First-principles data

crystal & symmetry & case & theory & remark & volume [Å³ per atom] \\
\hline
Ge$_{2}$Sn$_{5}$Si & Cmm2, No. 35 & -1.5% biaxial strain in the (001) plane & GFN1-xTB (tight binding) & doubtful: it relaxed to a cell whose proportions differ from the given one's by over 8% & 30.0 \\